- TaNb2MoCo8 (space group #8), neutral Co monovacancy (VCo) (site 1 of 4), 36-atom cell: r2SCAN density of states within about 0.4 eV of the Fermi level 1.071 states/eV per atom, spin polarisation near the Fermi level -10.77 %, net spin moment of the cell 41.63 μB, largest spin moment on one atom 1.780 μB
- Ag2ZrCl6(0001) slab (space group #148), 11.7 Å film: HSE06 ionization potential 8.06 eV
- PtTe (space group #166), Sn replacing Te (SnTe), 1 in 14: rVV10 density of states within about 0.4 eV of the Fermi level 0.498 states/eV per atom
- ZnMoO4 (space group #14): HSE06 calculated band gap 5.97 eV [experiment: ZnMoO4 (wolframite, P2/c): band gap = 3.22 eV]
- hexagonal VSi2(11-20) slab, 7.6 Å film: rMS-RPBEl work function 4.25 eV [experiment: VSi2 (P6222): work function = 3.2 eV (298 K)]
- ZrPtPd2 (space group P4/mmm), neutral Pt vacancy, 32-atom cell: r2SCAN mean outward shift of the defect site's first shell of neighbours -0.018 Å, largest shift of a host atom 0.043 Å
- CoNiSi(110) slab (space group #62), 7.3 Å film: HSE03 density of states within about 0.2 eV of the Fermi level 0.223 states/eV per atom, spin polarisation near the Fermi level 35.68 %, largest spin moment on one atom 1.778 μB
- MnAlSi (space group #107): r2SCAN bulk modulus 189 GPa
- In3AlAs2Sb2 (space group #1), neutral Sb monovacancy (VSb) (next to 1 Al and 3 In), 32-atom cell: PBEsol+D3 (remark: doubtful: the moment doesn't fit the electron count, so bands are partly filled on this k-mesh) net spin moment of the cell 0.505 μB, largest spin moment on one atom 0.168 μB
- ThFe2Ge2 (space group I4/mmm), (101) surface, 11.3 Å film: HSE03 (remark: doubtful: it includes the strain energy of another functional's geometry) surface energy -0.64 J/m²
- Sr3Pd8Au (space group C2/m), neutral Pd vacancy (6-fold site), 36-atom cell, from the pure elements: SevenNet-l3i5 (machine-learned potential) defect formation energy 0.77 eV
- Mn2FeAl3(101) slab (space group #123), 10.8 Å film: PBEsol calculated band gap 0.00 eV
- Zr2Sc16As6P9S3 (space group #1), far pair: HSE06 (remark: doubtful: it includes the strain energy of another functional's geometry) interaction energy of the pair (negative for attraction) -0.099 eV
- ScTaS4 (space group #10), ultrathin sheet, 1 layer: LDA (remark: doubtful: the gap is so narrow that the bands may be crossed or inverted) calculated smallest direct gap 0.115 eV
- Rh2O3 (space group Pbcn), Se substituting for O (site 1 of 2), 1 in 24: r2SCAN lattice constant a 7.305 Å, lattice constant b 5.242 Å, lattice constant c 5.483 Å, mean distance from the doped site to its 4 nearest neighbours 2.221 Å, change in volume per atom 3.441 %
- LiN3(11-20) slab (space group #166), 9.7 Å film: LAK (remark: doubtful: it includes the strain energy of another functional's geometry) surface energy 0.28 J/m²
- Ta3Sn (space group #223): optB88-vdW density of states within about 0.4 eV of the Fermi level 1.043 states/eV per atom
- HfH2Se2 (space group #12): LDA calculated band gap 0.56 eV
- Ru2CuO6(100) slab (space group #136), 6.7 Å film: PBEsol work function 6.18 eV
- La2Pd6Sn (space group #164): optB86b-vdW density of states within about 0.2 eV of the Fermi level 0.573 states/eV per atom
- Rb3PdF5 (space group #127), O replacing F (OF) (next to 4 Rb), 1 in 20: PBEsol net spin moment of the cell 1 μB, largest spin moment on one atom 0.935 μB
- CsCuF3 (space group #140), neutral F monovacancy (VF) (6-fold site), 30-atom cell, from the pure elements: PBEsol defect formation energy 2.98 eV
- Hf2V2C3 (space group C2/m), Zr substituting for Hf, 1 in 10: AM05 (remark: doubtful: it includes the strain energy of another functional's geometry) substitution energy 0.16 eV
- Hf2Zr3C5 (space group #12), O replacing C (OC) (next to 4 Hf and 2 Zr), 1 in 15: r2SCAN lattice constant a 10.98 Å, lattice constant b 3.309 Å, lattice constant c 8.102 Å, mean distance from the doped site to its 6 nearest neighbours 2.391 Å, change in volume per atom -0.257 %
- InAl2NP2 (space group I-4m2), neutral N vacancy, 30-atom cell: r2SCAN (remark: doubtful: the moment doesn't fit the electron count, so bands are partly filled on this k-mesh) net spin moment of the cell 0.701 μB, largest spin moment on one atom 0.025 μB
- NiAu4Sn10(0001) slab (space group #166), 19.9 Å film: SOGGA calculated band gap 0.00 eV
- In2Ga2SSe3 (space group Pm), sheet, 1 layer: PBEsol+D3(BJ) (remark: doubtful) electron affinity 4.25 eV
- Ca2AgGa6Sn (space group #115), neutral Sn-on-Ca antisite (SnCa), 30-atom cell: r2SCAN density of states within about 0.4 eV of the Fermi level 0.250 states/eV per atom
- Na3InP2 (space group #14): r2SCAN energy of formation -0.54 eV per atom
- TiV2Ir (space group #216): PET-OMat-S (machine-learned potential) longitudinal speed of sound in a polycrystal 5.495 km/s, transverse speed of sound in a polycrystal 2.759 km/s, elastic Debye temperature 381.4 K
- Ba2Sr6Au (space group #225), neutral Sr monovacancy (VSr), 36-atom cell, from the pure elements: PBEsol defect formation energy 1.29 eV
- L21 ZrCo2Al, Pb replacing Al (PbAl), 1 in 8: LDA density of states within about 0.4 eV of the Fermi level 0.730 states/eV per atom, spin polarisation near the Fermi level 12.98 %, net spin moment of the cell 7.681 μB, largest spin moment on one atom 0.579 μB